t-ZrO2, Fe(i) center by r2SCAN → d_NN(Fe–O) at q = +6 1.77 Å, d_NN(Fe–O) at q = +4 1.79 Å, d_NN(Fe–O) at q = 0 2.06 Å